First-principles data

At the HSE06 (partly with r2SCAN force constants) + T-matrix and Boltzmann transport level, Se substituting for O (Se_O) in zincite (OZn) (charge state 0, defect concentration 1×10²⁰ cm⁻³, orientational average) (remark: the same calculation in r2SCAN missed its lab check) shows a lattice thermal conductivity at 200 K of 52.2 W/(m K), a lattice thermal conductivity at 400 K of 26.1 W/(m K) and a lattice thermal conductivity at 600 K of 17.2 W/(m K).
According to HSE06 (partly with r2SCAN force constants) + T-matrix and Boltzmann transport, Sn on a lattice site (Sn_Si) in diamond cubic Si (charge state 0, 1×10²⁰ defects per cm³) (remark: the same calculation in r2SCAN missed its lab check) has a lattice thermal conductivity at 200 K of 111 W/(m K), a lattice thermal conductivity at 400 K of 62.8 W/(m K) and a lattice thermal conductivity at 600 K of 44.8 W/(m K).